Computed values

- TiTaO4 in I41md: r2SCAN bulk modulus B 226 GPa
- TlGd4Al3Nb2O16 in P21/c: r²SCAN+rVV10 mean atomic volume 11.9 A^3/atom